Simulation summary

BaAu2SbAs(001) slab [#11], a half-occupied layer of Au termination above Sb
functional: r²SCAN+rVV10
change in distance of the outermost Au atoms from the slab midplane on relaxation: -0.68 Å

Cu2ZrF8(001) slab [#23], Cu termination above 2 F
functional: DFT-r2SCAN
change in distance of the outermost Cu atoms from the slab midplane on relaxation: -0.88 Å